Calculated properties

Formula	System	Method	Remark	Result
reaction of Si(OH)2F-NHSiH3 (Si3N4 cluster model) with two HF in water to break the Si–N bond	associative mechanism, 3 additional explicit waters, preformed etchant complex at 1 mol/L	r²SCAN-D4/SMD//B3LYP-D4	this method missed its lab check; the change with temperature is unreliable; ωB97M-V's Si-N barriers are far below those from measured etch rates	base-10 logarithm of the per-bond Eyring rate in s⁻¹ at 80 °C and a pre-associated etchant concentration of 1 mol L⁻¹ 5.7
the aqueous cleavage of the B-O bond of B(OH)2-OSi(OH)3 (a cluster model of borosilicate glass) by HF	1 further explicit water, etchant at 1 mol/L, associative path	LC-ωPBE-D3(BJ)/SMD//B3LYP-D4	this method missed its lab check; the change with temperature is unreliable	log10(k_Eyring/s⁻¹) per bond at 80 °C with 1 mol/L etchant 1.3
Si–Si bond breaking in SiF3–SiH2CH3 by HF2⁻ in aqueous medium, a molecular model of carbon-doped silicon	with 3 extra explicit water molecules and 1 M etchant, via an associative route	ωB97M-V/C-PCM//B3LYP-D4	this method missed its lab check; the change with temperature is unreliable	log10(k_Eyring/s⁻¹) per bond at 80 °C with 1 mol/L etchant -0.7
aqueous-phase rupture of the Si–H bond of SiF3-H by the OH⁻ anion, with the N(CH3)4⁺ cation	associative mechanism, 3 additional explicit waters, preformed etchant complex at 1 mol/L	LC-ωPBE-D3(BJ)/SMD//B3LYP-D4	this method missed its lab check; the change with temperature is unreliable; another path, with a much lower barrier, may be taken instead	base-10 logarithm of the per-bond Eyring rate in s⁻¹ at 80 °C and a pre-associated etchant concentration of 1 mol L⁻¹ -2.1
reaction SiF3-SiH2F + H2O (Si-Si cleavage, aqueous, Si cluster model)	+3 explicit H2O, pure H2O, associative	DLPNO-CCSD(T)/CBS//B3LYP-D4 plus ωB97M-V/SMD solvation	this method missed its lab check; the change with temperature is unreliable	base-10 logarithm of the per-bond Eyring rate (s⁻¹) in neat water at 80 °C -2.8; base-10 logarithm of the per-bond Eyring rate (s⁻¹) in neat water at 160 °C -1.4
aqueous cleavage of the Si-O bond of Si(OH)2F-OH by two HF	associative mechanism, 3 additional explicit waters, preformed etchant complex at 1 mol/L	PBE0-D3(BJ)/SMD//B3LYP-D4	this method missed its lab check; the change with temperature is unreliable	base-10 logarithm of the per-bond Eyring rate in s⁻¹ at 80 °C and a pre-associated etchant concentration of 1 mol L⁻¹ 4.5
the aqueous cleavage of the Si-Si bond of SiH3-SiH3 (a cluster model of silicon) by HF2⁻	6 further explicit waters, etchant at 1 mol/L, direct path with no adduct	r²SCAN-D4/SMD//B3LYP-D4	this method missed its lab check; the change with temperature is unreliable	log10(k_Eyring/s⁻¹) per bond at 80 °C with 1 mol/L etchant -3.1
Ti(OH)3–OTi(OH)3 + H2O (aqueous Ti–O cleavage, TiO2 cluster model)	hydrolysis in pure H₂O, 2 explicit waters in addition to the reactants	PBE0-D3(BJ)/SMD//B3LYP-D4	this method missed its lab check; the change with temperature is unreliable; the metal has fewer neighbors than in many solids, so may react far more easily than its film; the metal may hold too few waters; ωB97M-V's barriers on metals are below measured ones; forms with a further bridge, which can be much lower, were left out	base-10 logarithm of the per-bond Eyring rate (s⁻¹) in neat water at 80 °C 3.6; base-10 logarithm of the per-bond Eyring rate (s⁻¹) in neat water at 160 °C 3.6
aqueous-phase oxidation of Cd(OH)(H2O)2-TeH (a model cluster for CdTe) with Br2 at the Cd-Te bond	multistep oxidation in 1 M etchant with 3 extra explicit solvent waters	LC-ωPBE-D3(BJ)/SMD//B3LYP-D4	this method missed its lab check; the change with temperature is unreliable; rough, as its top isn't a saddle; the metal has fewer neighbors than in many solids, so may react far more easily than its film; the metal may hold too few waters; ωB97M-V's barriers on metals are below measured ones	log10(k_Eyring/s⁻¹) per bond at 80 °C with 1 mol/L etchant 9.6
Ge-Ge bond oxidation by aqueous peracetic acid (Ge cluster model Ge(GeH3)2(OH)-GeH3)	oxidation in a single elementary step, 1 molar etchant, 3 more waters included explicitly	ωB97M-V/C-PCM//B3LYP-D4	this method missed its lab check; the change with temperature is unreliable; ωB97M-V's barriers for Ge and SiGe are far above those from measured etch rates	log10(k_Eyring/s⁻¹) per bond at 80 °C with 1 mol/L etchant -7.0
Ge-Ge bond of GeH(OH)2-GeH3, a cluster model of Ge, cleaved in water by acid hydrolysis with H3O⁺	3 more waters included explicitly, 1 mol dm⁻³ etchant, proceeds directly with no adduct	LC-ωPBE-D3(BJ)/SMD//B3LYP-D4	this method missed its lab check; the change with temperature is unreliable; probably too high, as the hydronium must stay beside the bond; ωB97M-V's barriers for Ge and SiGe are far above those from measured etch rates	log10(k_Eyring/s⁻¹) per bond at 80 °C with 1 mol/L etchant -19.9; log10(k_Eyring/s⁻¹) per bond at 160 °C with 1 mol/L etchant -16.0
aqueous cleavage of the Si-N bond of SiCl(OH)2-NHSiH3 (a cluster model of nitride with leftover Cl) by H2F3⁻	with 3 extra explicit water molecules and 1 M etchant, via an associative route	ωB97M-V/C-PCM//B3LYP-D4	this method missed its lab check; the change with temperature is unreliable; ωB97M-V's Si-N barriers are far below those from measured etch rates	log10(k_Eyring/s⁻¹) per bond at 80 °C with 1 mol/L etchant 5.5
the aqueous cleavage of the In-O bond of In(OH)2(H2O)-OIn(OH)2(H2O) (a cluster model of In2O3) by water (helped by NH3)	3 further explicit waters, etchant at 1 mol/L, hydrolysis	PBE0-D3(BJ)/SMD//B3LYP-D4	this method missed its lab check; the change with temperature is unreliable; rough, as its top isn't a saddle; the metal has fewer neighbors than in many solids, so may react far more easily than its film; the metal may hold too few waters; ωB97M-V's barriers on metals are below measured ones; forms with a further bridge, which can be much lower, were left out	log10(k_Eyring/s⁻¹) per bond at 80 °C with 1 mol/L etchant 8.4
aqueous H3O⁺-assisted acid hydrolysis of the Si-H bond in the Si model cluster Si(SiH3)(OH)2-H	3 more waters included explicitly, 1 mol dm⁻³ etchant, proceeds directly with no adduct	PBE0-D3(BJ)/SMD//B3LYP-D4	this method missed its lab check; the change with temperature is unreliable; probably too high, as the hydronium must stay beside the bond	log10(k_Eyring/s⁻¹) per bond at 80 °C with 1 mol/L etchant -4.2; log10(k_Eyring/s⁻¹) per bond at 160 °C with 1 mol/L etchant -2.8
oxidation of SiF3-Si(SiH3)2GeH3 (a cluster analogue of SiGe) at its Si-Si linkage by H2O2 in aqueous media	multistep oxidation in 1 M etchant with 3 extra explicit solvent waters	PBE0-D3(BJ)/SMD//B3LYP-D4	this method missed its lab check; the change with temperature is unreliable	log10(k_Eyring/s⁻¹) per bond at 80 °C with 1 mol/L etchant 4.9
rupture of the Si–N linkage of SiF3–NHSiH3 (a molecular model of silicon nitride) on reaction with the F⁻ ion in water	with 6 extra explicit water molecules and 1 M etchant, via an associative route	r²SCAN-D4/SMD//B3LYP-D4	this method missed its lab check; the change with temperature is unreliable; another path, with a much lower barrier, may be taken instead; ωB97M-V's Si-N barriers are far below those from measured etch rates	log10(k_Eyring/s⁻¹) per bond at 80 °C with 1 mol/L etchant 8.5
aqueous-phase rupture of the Si–H bond of SiH3-H by the OH⁻ anion, with the N(CH3)4⁺ cation	associative mechanism, 3 additional explicit waters, preformed etchant complex at 1 mol/L	LC-ωPBE-D3(BJ)/SMD//B3LYP-D4	this method missed its lab check; the change with temperature is unreliable; rough, as its top isn't a saddle	base-10 logarithm of the per-bond Eyring rate in s⁻¹ at 80 °C and a pre-associated etchant concentration of 1 mol L⁻¹ 4.3
aqueous cleavage of the Sn-O bond of Sn(OH)3-OGa(OH)2(H2O) (a cluster model of an oxide of In, Ga, Zn or Sn, such as IGZO or ITO) by water	hydrolysis in pure H₂O, 3 explicit waters in addition to the reactants	LC-ωPBE-D3(BJ)/SMD//B3LYP-D4	this method missed its lab check; the change with temperature is unreliable; the metal has fewer neighbors than in many solids, so may react far more easily than its film; the metal may hold too few waters; ωB97M-V's barriers on metals are below measured ones; forms with a further bridge, which can be much lower, were left out	base-10 logarithm of the per-bond Eyring rate (s⁻¹) in neat water at 80 °C 5.3; base-10 logarithm of the per-bond Eyring rate (s⁻¹) in neat water at 160 °C 6.6
Ga-N hydrolysis step in acidic wet etching of GaN (modeled by the GaCl2(H2O)-NHGa(OH)2(H2O) cluster) with aqueous H3O⁺	explicit solvation by 3 extra waters, 1 molar etchant, hydrolytic mechanism	r²SCAN-D4/SMD//B3LYP-D4	this method missed its lab check; the change with temperature is unreliable; the metal has fewer neighbors than in many solids, so may react far more easily than its film; the metal may hold too few waters; ωB97M-V's barriers on metals are below measured ones; forms with a further bridge, which can be much lower, were left out	log10(k_Eyring/s⁻¹) per bond at 80 °C with 1 mol/L etchant 2.4; log10(k_Eyring/s⁻¹) per bond at 160 °C with 1 mol/L etchant 2.8
aqueous oxidation of the Ge-Ge bond of Ge(OGeH3)2(GeH3)-GeH3 (a cluster model of germanium under its native oxide) by H2O2	multistep oxidation in 1 M etchant with 3 extra explicit solvent waters	ωB97M-V/C-PCM//B3LYP-D4	this method missed its lab check; the change with temperature is unreliable; ωB97M-V's barriers for Ge and SiGe are far above those from measured etch rates	log10(k_Eyring/s⁻¹) per bond at 80 °C with 1 mol/L etchant -7.8
the aqueous cleavage of the Si-N bond of Si(NH2)3-NH2 (a cluster model of silicon nitride) by HF	1 further explicit water, etchant at 1 mol/L, associative path	ωB97M-V/C-PCM//B3LYP-D4	this method missed its lab check; the change with temperature is unreliable; ωB97M-V's Si-N barriers are far below those from measured etch rates	log10(k_Eyring/s⁻¹) per bond at 80 °C with 1 mol/L etchant 8.5
aqueous HF + HCl etch step that breaks the Si-Ge bond of the SiGe model cluster Si(GeH3)(OH)2-GeH3	associative mechanism, 3 additional explicit waters, preformed etchant complex at 1 mol/L	ωB97M-V/C-PCM//B3LYP-D4	this method missed its lab check; ωB97M-V's barriers for Ge and SiGe are far above those from measured etch rates	base-10 logarithm of the per-bond Eyring rate in s⁻¹ at 25 °C and a pre-associated etchant concentration of 1 mol L⁻¹ -2.2
the aqueous cleavage of the Si-Si bond of Si(SiH3)F2-SiH3 (a cluster model of silicon) by F⁻	no further explicit waters, etchant at 1 mol/L, associative path	ωB97M-V/C-PCM//B3LYP-D4	this method missed its lab check; the change with temperature is unreliable; rough, as its top isn't a saddle; with so few waters the barrier may be far off	log10(k_Eyring/s⁻¹) per bond at 80 °C with 1 mol/L etchant 3.2
Si-Si scission by F⁻(aq) (Si model cluster: Si(SiH3)(OH)2-SiH3)	+1 explicit H2O, [etchant] = 1 M, associative route	r²SCAN-D4/SMD//B3LYP-D4	this method missed its lab check; the change with temperature is unreliable; with so few waters the barrier may be far off	log10(k_Eyring/s⁻¹) per bond at 80 °C with 1 mol/L etchant 9.2